[RPBE ΔSCF on r2SCAN+rVV10 geometries] Ru(0001), with a quarter layer of O in hcp hollows (2×2), surface Ru atom (bonded to H and 9 Ru, and to N and Si of the adsorbate; 1.1 Å below the adsorbate-free surface's top heavy atom; one of 2 alike) beside reacted trisilylamine (split into H4NSi3 (on O and Ru) and 5 × H (on Ru)), coverage 0.99 per nm² (remark: its lab check passed, but had no case like this; other products may be lower): ruthenium 3d5/2 electron binding energy below the Fermi level after calibration against a single experimental peak = 279.92 eV, Ru 3d5/2 binding energy shift relative to the substrate peak = -0.08 eV
[RPBE ΔSCF on r2SCAN+rVV10 geometries] clean (110)-oriented RuAl surface, surface Ru atom (bonded to 6 Al and 4 Ru, and to N of the adsorbate; level with the adsorbate-free surface's top heavy atom; one of 2 alike) beside reacted NF3 (split into N (on Al and Ru) and 3 × F (on Al and Ru)), surface coverage 1.00 nm⁻² (remark: its lab check passed, but had no case like this; its calibration, in a metal, may not carry over; other products may be lower): ruthenium 3d5/2 electron binding energy below the Fermi level after calibration against a single experimental peak = 279.32 eV
[r2SCAN ΔSCF on r2SCAN+rVV10 geometries] clean Pt(111), Ru atom (in C9H9O3Ru; bonded to 7 C, and to Pt of the surface) of the adsorbed product of the step Ru(dmbd)(CO)3 → C9H9O3Ru* + H* (Ru(dmbd)(CO)3 dissociates at a C-H bond of one of the diene's methyls; dmbd = 2,3-dimethylbutadiene), surface coverage 0.94 nm⁻² (remark: its lab check passed, but had no case like this; the program warned about the relaxation's electronic state; its calibration, in a metal, may not carry over; the product may have lower forms; less sure for a transition metal in a compound): ruthenium 3d5/2 electron binding energy below the Fermi level after calibration against a single experimental peak = 280.53 eV
[PBEsol ΔSCF on r2SCAN+rVV10 geometries] bare TiN(100), Ru atom (in O3Ru; bonded to 3 O, and to N of the surface) of the adsorbed product of the step RuO4 → RuO3* + O*, coverage 0.86 per nm² (remark: its lab check passed, but had no case like this; may be in another magnetic state; its calibration, in a metal, may not carry over; the product may have lower forms; less sure for a transition metal in a compound): ruthenium 3d5/2 electron binding energy below the Fermi level after calibration against a single experimental peak = 279.82 eV